DFT results

Task: estimate the PBEsol result for Ta4Pt5Zn (P4/mmm).
Answer: electronic density of states near the Fermi level (within about 0.2 eV) 0.467 states/eV per atom, Hill-averaged shear modulus GH 122.5 GPa, Young's modulus E in the Hill approximation 316.1 GPa, C11 473.3 GPa, C12 109.2 GPa and C13 175.1 GPa

Q: What does HSE12 give for Zr4RhGa(100) (I422) (film thickness 6.6 Å)?
A: The electronic density of states near the Fermi level (within about 0.2 eV) is 0.514 states/eV per atom.

Task: estimate the WC result for the (100) surface of Co2PtNi (I4/mmm) (3.6 Å film) (remark: doubtful).
Answer: electronic density of states near the Fermi level (within about 0.2 eV) 1.449 states/eV per atom

Q: What does HSEsol give for BaMgAu(100) (P4/nmm) (film thickness 13.4 Å) (remark: doubtful)?
A: The electronic density of states near the Fermi level (within about 0.2 eV) is 0.696 states/eV per atom.

Task: estimate the PBEsol result for Pd3AgCu2(10-10) (P-3m1) (film thickness 4.7 Å).
Answer: electronic density of states near the Fermi level (within about 0.2 eV) 0.827 states/eV per atom

Task: estimate the HSE06 result for MgScGa(10-10) (P6_3/mmc) (film thickness 8.2 Å).
Answer: electronic density of states near the Fermi level (within about 0.2 eV) 0.799 states/eV per atom

Task: estimate the BEEF-vdW result for the (010) surface of Y2PdGa2 (C2/m) (4.3 Å film).
Answer: electronic density of states near the Fermi level (within about 0.2 eV) 0.926 states/eV per atom

Q: What does r2SCAN give for Mn2AuN(11-20) (R-3m) (film thickness 5.7 Å)?
A: The electronic density of states near the Fermi level (within about 0.2 eV) is 0.564 states/eV per atom, the spin polarization P close to the Fermi level is -9.42 % and the largest atomic spin magnetic moment is 3.526 Bohr magnetons.

Q: What does vdW-DF-cx give for Ti2Ru(100) (I4/mmm) (film thickness 7.6 Å)?
A: The electronic density of states near the Fermi level (within about 0.2 eV) is 1.023 states/eV per atom.

Q: What does r2SCAN give for the (001) surface of CoSe2 (Fd-3m) (9.6 Å film)?
A: The electronic density of states near the Fermi level (within about 0.2 eV) is 0.740 states/eV per atom.

Q: What does r²SCAN+SOC give for the (110) surface of Ta5Ru3 (P4/mmm) (11.2 Å film)?
A: The electronic density of states near the Fermi level (within about 0.2 eV) is 0.739 states/eV per atom.

Task: estimate the TM result for SrMgAu2Ge2(11-20) (P-3m1) (film thickness 11.1 Å) (remark: doubtful).
Answer: electronic density of states near the Fermi level (within about 0.2 eV) 0.450 states/eV per atom